First-principles data

Task: estimate the r²SCAN+rVV10 result for C18H14ClF3O2 (P21).
Answer: CBM effective mass 2.80 m0

Q: What does r2SCAN meta-GGA give for hexagonal Sc10Si3As3 (No. 189)?
A: The elastic stiffness C11 is 209 GPa, the elastic stiffness C12 is 62.5 GPa, the elastic stiffness C13 is 39.6 GPa, the elastic stiffness C33 is 160 GPa and the elastic stiffness C44 is 68.1 GPa.

Q: What does r2SCAN meta-GGA give for rhombohedral MgPbF6 (No. 148)?
A: The mean Bader basin volume V_Bader of Pb is 12.8 Å³, the mean Bader basin volume V_Bader of Mg is 4.5 Å³ and the mean Bader basin volume V_Bader of F is 15.4 Å³.

Task: estimate the r2SCAN meta-GGA result for HfNi3 (P63/mmc).
Answer: unsigned quadrupole coupling constant (QCC) of Ni 12.6 MHz and highest ν_NQR(Ni) 7.20 MHz